compound	space group	system	method	density of states within about 0.4 eV of the Fermi level [states/eV per atom]
Y4PdAuPb2	P-1	2 + 2 superlattice	AM05	0.691